DFT results

- C6H2F4O2 [P21/c, #14], P = 1.5 GPa: HSE06+D3 calculated band gap 4.32 eV
- Ta4V5 [P-3m1], on the lattice of Ta4Nb5: hybrid DFT (HSE06) calculated band gap 0.00 eV
- Mn3Mo [Cmcm, #63]: optB86b-vdW+SOC calculated band gap 0.00 eV
- C2F6Zn [P21/c], at 2 GPa: DFT (LDA) calculated band gap 4.65 eV